First-principles data

A15 Cr3Pt, Mn_Pt defect, on 1 of 8 sublattice sites
functional: r²SCAN+rVV10
DOS near EF (about ±0.4 eV): 1.242 states/eV per atom

trigonal NaMgCuF6 [P312]
functional: DFT (PBEsol)
V/N: 12.6 A^3/atom